[LDA] InGa4P3As2 in I-4m2, #119: m_h* (harmonic average over directions) = 0.134 mₑ, Hill shear modulus = 45.60 GPa, Hill-averaged Young's modulus = 114.8 GPa, elastic modulus C11 = 149.1 GPa, elastic modulus C12 = 29.64 GPa
[mBJ] Li2AcAlTeSe2S in P1: m_h* (harmonic average over directions) = 0.779 mₑ
[MS1] Mg2CdZn3O6 in P3m1, #156: m_h* (harmonic average over directions) = 1.161 mₑ
[r2SCAN] CdAlInGeSbAs3 in P1, #1: m_h* (harmonic average over directions) = 0.092 mₑ, max. Γ phonon freq. (computed cell) = 339.1 cm^-1, mixing enthalpy with respect to Cm CdIn2GeSbAs3 and Cm CdAl2GeSbAs3 = -1.658 meV atom⁻¹
[r2SCAN] Rb5CuSbAs in R3m, #160: m_h* (harmonic average over directions) = 1.302 mₑ
[PBEsol+SOC] NaIrS2 in P3m1: m_h* (harmonic average over directions) = 1.034 mₑ
[mBJ] NaZn2AlTe4 in I-42m, #121: m_h* (harmonic average over directions) = 0.504 mₑ
[r2SCAN+D3(BJ)] SrAl2O4 (strontium aluminate) in Pnma, #62: m_h* (harmonic average over directions) = 1.254 mₑ